compound; symmetry; functional; average electron speed at the Fermi level [10⁵ m/s]
Sr2Ag; I4/mmm; WC; 3.984